First-principles data

crystal  space group  system  theory  remark  ⁶⁹Ga isotropic hyperfine coupling [MHz]  dipolar hyperfine coupling T(⁶⁹Ga) (A∥ = A_iso + 2T) [MHz]
β-Ga2O3  C2/m  Sr on Ga's site, charge +2, spin 3/2, on the Ga site with 6 O at a mean 2.00 Å, about Cs symmetry, nucleus: Ga with 4 O at 1.81 to 1.88 Å, 1.88 Å from the atom with the most spin, mean of 2 alike  r²SCAN on HSE06 geometries  a lower, rearranged state exists; a state with opposed spins is lower; the ground state is unsure; the isotropic part lacks core polarization; in a test radical the isotropic part was over 25% off the all-electron value  -21.3  0.50
GaN  -  point defect Rh_{Ga}, charge -1, spin 3/2, about C3v symmetry, nucleus: Ga with 4 N at 1.90 to 1.97 Å, 3.19 Å from the atom with the most spin, mean of 3 alike  DD-PBE0 on HSE06 geometries  the isotropic part lacks core polarization  4.34  -0.71
GaAs  -  Ga_{As}–B_{Ga} pair, charge +1, spin 1/2, about Cs symmetry, nucleus: Ga with 4 As at 2.45 to 2.47 Å, 6.24 Å from the atom with the most spin, mean of 2 alike  r²SCAN on HSE06 geometries  probably depends on the cell's size; the isotropic part lacks core polarization; in a test radical the isotropic part was over 25% off the all-electron value  15.8  6.53